DFT results

Within r²SCAN+rVV10, dicobalt hexacarbonyl tert-butylacetylene adsorbed on TiN(111), with a full layer of NH in the places of the next N (molecular adsorbate, areal density 0.68 nm⁻²) (remark: an idealized termination) is found to have a shortest adsorbate-surface H(ads)···Ti(surf) contact (non-bonded) of 3.23 Å, a largest change in Co-Co bond length on adsorption of 0.139 Å, a largest change in d(Co–C) from the free to the adsorbed molecule of 0.036 Å and a largest change in C-C bond length on adsorption of -0.014 Å.
Within r²SCAN+rVV10, Mo(C6H6)2 precursor or gas species adsorbed on hydroxylated anatase TiO2(001), terminal OH site density 4.7/nm² (molecular adsorbate, areal density 0.78 nm⁻²) (remark: the gap nearly closes, so it's sensitive to the cell and method; the real surface's reconstruction is left out) is found to have a shortest adsorbate-surface H(ads)···Ti(surf) contact (non-bonded) of 3.14 Å and a largest change in d(Mo–C) from the free to the adsorbed molecule of 0.018 Å.